Computed values

- 4H-SiC, vacancy-S pair (Va<sub>Si</sub>–S<sub>C</sub>), 4H polytype, charge +1, spin 3/2, on the hexagonal site of Si and the quasi-cubic site of C, about Cs symmetry, nucleus: S with 3 Si at 2.19 to 2.20 Å, part of the defect, 3.01 Å from the atom with the most spin: HSE (remark: a state with opposed spins is lower; the ground state is unsure; the isotropic part lacks core polarization) principal ³³S hyperfine value (smallest in size) 25.3 MHz, principal ³³S hyperfine value (middle in size) 25.5 MHz, principal ³³S hyperfine value (largest in size) 32.6 MHz
- monoclinic HfO<sub>2</sub> (P2<sub>1</sub>/c, #14), S-Ca pair (S<sub>O</sub>–Ca<sub>Hf</sub>), charge +1, spin 1/2, on the O site with 3 Hf at a mean 2.08 Å, about C1 symmetry, nucleus: S with 1 O at 1.64 Å, 2 Hf at 2.50 to 2.60 Å and 1 Ca at 2.68 Å, part of the defect and with the most spin: HSE (remark: this charge is never the stable one; the isotropic part lacks core polarization) principal ³³S hyperfine value (smallest in size) 122 MHz, principal ³³S hyperfine value (middle in size) 129 MHz, principal ³³S hyperfine value (largest in size) 282 MHz
- cubic diamond (C), S-S pair (S<sub>C</sub>–S<sub>C</sub>), charge -1, spin 1/2, about Cs symmetry, nucleus: S with 5 C at 1.79 to 1.92 Å and 1 S at 2.35 Å, part of the defect, 2.35 Å from the atom with the most spin: HSE (remark: the isotropic part lacks core polarization) principal ³³S hyperfine value (smallest in size) 96.6 MHz, principal ³³S hyperfine value (middle in size) 96.7 MHz, principal ³³S hyperfine value (largest in size) 107 MHz